Calculated properties

transition-state theory on r²SCAN+rVV10 (no better than guessing on published processes) predicts that the initial uptake of RuO4 after the inhibitor isopropanol (100 Pa; a full layer wherever it stays) on bare TiN(100) substrate compared with an amorphous Si3N4 substrate exposing 4.3 NH2 and 4.3 NH sites per nm² (gas-phase precursor at a pressure of 10 Pa) (remark: this method missed its lab check on sticking probabilities; first steps on ideal surfaces, not a film's selectivity; one patch of a glass that a learned potential made; the limits are for a further step that takes 1 s or no time; the slab has a lower form; this approach missed its lab check on selectivity; uptake on Si3N4 is rough; uptake on TiN(100) is rough) has a lower limit of log10 of the uptake rate on TiN(100) over that on Si3N4 (150 °C) of 7.5, a lower limit of log10 of the uptake rate on TiN(100) over that on Si3N4 (250 °C) of 6.9, a lower limit of log10 of the uptake rate on TiN(100) over that on Si3N4 (350 °C) of 6.4, a upper limit of log10 of the uptake rate on TiN(100) over that on Si3N4 (150 °C) of 10.4, a upper limit of log10 of the uptake rate on TiN(100) over that on Si3N4 (250 °C) of 9.2 and a upper limit of log10 of the uptake rate on TiN(100) over that on Si3N4 (350 °C) of 8.4.